The (110) facet of Zr2Co3Si4 (space group Cmce, no. 64) (9.6 Å thick film) was studied in HSE12, where its DOS near EF (about ±0.2 eV) equals 0.316 states/eV per atom.
Within HSE, a (11-20) film of TaNi2P2 (slab thickness of about 15 Å, surface indexed in the ordered cell) is found to have a DOS near EF (about ±0.2 eV) of 0.351 states/eV per atom.
Hg at the In position in RhCu2In (space group P4/mmm, no. 123) (1 of 8 replaced) was studied in GGA-PBEsol, where its substitution energy equals 0.67 eV.
The (110) facet of RhPtGe (space group F-43m, no. 216) (10.1 Å thick film) was studied in LDA, where its DOS near EF (about ±0.2 eV) equals 0.481 states/eV per atom.
Neutral Sb on the Si site (site 2 of 2) in La5Si2Sb (space group Fmmm, no. 69) (32-atom supercell) was studied in HSE (remark: doubtful: the cells may differ in a second way, such as a distortion that only some of them made, so their differences needn't come from the stated change), where its DOS near EF (about ±0.4 eV) equals 0.972 states/eV per atom.
Within r²SCAN, Hg at the Zn position (site 2 of 5) in CaYZn10 (space group Pmmm, no. 47) (1 of 20 replaced) is found to have a cell parameter a of 4.177 Å, a cell length b of 5.276 Å, a unit cell dimension c of 9.380 Å, an average distance from the dopant site to its 8 nearest neighbors of 2.756 Å and a change in cell volume per atom of 2.214 %.
Within LDA, a neutral vacancy on the Ag sublattice (9-fold site) in Mg6YAg4 (space group P-6m2, no. 187) (33-atom cell, μi = μi(pure element)) (remark: doubtful: the cell isn't fully relaxed) is found to have a formation energy E_f of 0.62 eV.
Se substituting for P (7-fold site) in Sc2Ru12P7 (space group P-6) (1 in 14) was studied in GGA-PBEsol, where its DOS near EF (about ±0.4 eV) equals 0.491 states/eV per atom.
Within BEEF-vdW, P at the C position in MgLa2CoC (space group P4/mmm, no. 123) (1 of 6 replaced) is found to have a DOS near EF (about ±0.4 eV) of 0.765 states/eV per atom.
BaCa2PSb (space group P4mm, no. 99) was studied in r²SCAN, where its GH equals 11.71 GPa, its Young's modulus E in the Hill approximation equals 30.86 GPa, its single-crystal elastic constant C11 equals 60.84 GPa, its single-crystal elastic constant C12 equals 12.69 GPa, its single-crystal elastic constant C13 equals 22.69 GPa and its single-crystal elastic constant C33 equals 28.62 GPa.
The (100) facet of HfTi2N (space group Cmmm, no. 65) (4.6 Å thick film) was studied in r²SCAN, where its DOS near EF (about ±0.2 eV) equals 1.265 states/eV per atom.
Within HSE03, the (110) facet of Cs2GeBr6 (space group Fm-3m, no. 225) (15.1 Å thick film) (remark: doubtful: it includes the strain energy of another functional's geometry) is found to have a surface energy γ of 0.08 J m-2.
The (001) facet of MnNi2 (space group I41/amd, no. 141) (21.5 Å thick film) was studied in HSEsol (remark: doubtful: it includes the strain energy of another functional's geometry), where its surface energy γ equals 1.63 J m-2.
Within r2SCAN+rVV10, Nb2RhCo2 (space group P4/mbm) is found to have a DOS near EF (about ±0.4 eV) of 0.801 states/eV per atom.
Sc4Ga2Ge3O15 (space group Cc, no. 9) was studied in r²SCAN, where its GH equals 66.83 GPa, its Young's modulus E in the Hill approximation equals 175.7 GPa, its excess enthalpy over a mechanical mixture of C2/c Sc2GeO5 and C2/c Ga2GeO5 equals 16.25 meV/atom, its Poisson's ratio from the Hill-averaged bulk and shear moduli equals 0.314, its polycrystalline longitudinal sound velocity equals 7.464 km s⁻¹ and its isotropic aggregate VS equals 3.883 km s⁻¹.
Within optPBE-vdW, the (110) facet of Fr2NaFeCl6 (space group Fm-3m, no. 225) (11.0 Å thick film) is found to have a largest local magnetic moment (spin contribution) of 3.852 μB.
Se substituting for Te (site 5 of 5) in Hf3STe5 (space group P3m1) (1 in 20) was studied in r2SCAN+D3(BJ), where its substitution energy equals -0.75 eV.
Within MACE-MPA-0+D3(BJ) (machine-learned potential), Hf4ZrTiN4O6 (space group Cm) is found to have an enthalpy of formation of -2.81 eV per atom.
Se at the O position (next to 2 Ta) in pyrochlore calcium pyrotantalate (1 of 28 replaced) was studied in MACE-MPA-0 (machine-learned potential), where its substitution energy equals 6.28 eV.
Al6As5Se (space group C2/m) was studied in HSE, where its V/N equals 18.2 Å3/atom.
Within HSE, the (11-20) facet of MgLa2NbO6 (space group R-3, no. 148) (5.7 Å thick film) (remark: doubtful: it includes the strain energy of another functional's geometry) is found to have a surface energy γ of 0.92 J m-2.
P at the C position (site 1 of 4) in ordered Si3.5Ge1.5C2 (space group P1, no. 1) (1 of 8 replaced) was studied in HSE (remark: doubtful: the cell isn't fully relaxed), where its DOS near EF (about ±0.4 eV) equals 0.142 states/eV per atom.
Within r²SCAN, V2GaSi3 (space group Fdd2, no. 43) is found to have a calculated density of 4.702 g/cm³, a mean nearest-neighbour distance of 2.501 Å, a cell parameter a of 4.981 Å, a cell length b of 8.753 Å, a unit cell dimension c of 16.58 Å and a Ga–neighbour distance averaged over the 8 closest atoms of 2.657 Å.
Ga substituting for Sn (site 2 of 2) in Sn3Ge2Se10 (space group P-3m1) (1 in 9) was studied in LDA, where its DOS near EF (about ±0.4 eV) equals 0.403 states/eV per atom.